orthorhombic intermetallic NiFe [Pmma], (001) face, 8.6 Å film
functional: PBEsol
surface formation energy: 2.41 J m-2

trigonal BaSi2 [P-3m1], (11-20) surface, 8.2 Å film
functional: PET-OMAD-S (machine-learned potential)
surface formation energy: 0.54 J m-2

LaPd2Al2 [P4/nmm], (100) surface, 8.8 Å film
functional: PET-OMAD-S (machine-learned potential)
surface formation energy: 1.14 J m-2

ZrTiO4 [C2], (100) surface, 4.9 Å film
functional: PBE
remark: doubtful: it includes the strain energy of another functional's geometry
surface formation energy: 0.65 J m-2

monoclinic TeSe [C2], (100) face, 11.1 Å film
functional: PET-OMAD-S (machine-learned potential)
surface formation energy: 0.48 J m-2

Cu [Fm-3m], (001) surface, 10.7 Å film
functional: EAM (force field)
surface formation energy: 1.29 J m-2
observed: Cu (Fm-3m): mean surface energy 1.65 J/m² (solid-vapour)

trigonal C2Si [P3m1], (11-20) face, 8.8 Å film
functional: Tersoff (force field)
surface formation energy: 1.19 J m-2

tetragonal intermetallic Ca2Au2Pb [P4/mbm], (100) face, 7.9 Å film
functional: WC
remark: doubtful: it includes the strain energy of another functional's geometry
surface formation energy: 0.89 J m-2

α-V2O5 [Pmmn], (010) surface, 5.8 Å film
functional: SevenNet-0 (machine-learned potential)
surface formation energy: 0.55 J m-2

hexagonal Mg2PCl [P-6m2], (11-20) face, 6.7 Å film
functional: LDA
remark: doubtful: it includes the strain energy of another functional's geometry
surface formation energy: 0.43 J m-2

γ-SnF2 [P41212], (001) surface, 8.2 Å film
functional: LDA
remark: doubtful: it includes the strain energy of another functional's geometry
surface formation energy: 0.44 J m-2

MnP-type PdSi [Pnma], (001) surface, 15.2 Å film
functional: LDA
remark: doubtful: it includes the strain energy of another functional's geometry
surface formation energy: 1.90 J m-2